Simulation summary

| compound | space group | lab value | functional | E_f [eV per atom] |
|---|---|---|---|---|
| AuAg | R-3m, no. 166 | Ag0.5Au0.5 (alloy, Fm-3m): formation enthalpy = -0.0412 eV/atom (solid solution) | PET-OMat-S (machine-learned potential) | -0.1 |
| MgScHf2N | P4/mmm, no. 123 | - | DFT-PBEsol | -0.8 |
| HfPd6Zn | P4/mmm | - | DFT-PBEsol | -0.6 |
| Rb2NaCdF6 | Fm-3m, no. 225 | - | DFT-r2SCAN | -2.5 |